Computed values

GGA-PBEsol predicts that Ir (fcc) sigma-9 (221)[1-10] symmetric tilt boundary containing Cu (solute coverage of one atom per 0.89 nm²) (remark: the same calculation in r2SCAN missed its lab check) has an E_seg at the most favorable segregation site, relative to a substitutional site in bulk Ir (negative if bound) of -0.22 eV.

r²SCAN predicts that chlorine at the coincidence-lattice interface of iridium (111) with the titanium-terminated (111) face of TiN (solute replacing the most open Ir atom, one per 1.02 nm², 16:13 surface-cell coincidence, 13.9° rotation, strain on TiN 0.8% and 0.8%) (remark: not checked against measurements; an idealized interface, with no sites tried inside the TiN) has an E_seg relative to a substitutional site in bulk Ir (negative if bound) of -1.42 eV.